DFT results

## Mg3ZnO4 (space group R-3m)
MACE-MPA-0 (machine-learned potential) results
formation energy per atom: -2.48 eV atom⁻¹

## trigonal tantalum zirconium selenide (TaZr2Se6) (space group P-3m1, no. 164)
r2SCAN+rVV10 results
cell volume per atom: 24.3 Å³ per atom